DFT results

GaNb₆Sn (space group Pm3̄) | PBEsol | density 8.868 g/cm³ | mean distance to the nearest neighbour 2.614 Å | lattice constant a 5.188 Å | mean distance from Sn to its 12 nearest neighbours 2.918 Å | mean distance from Ga to its 12 nearest neighbours 2.884 Å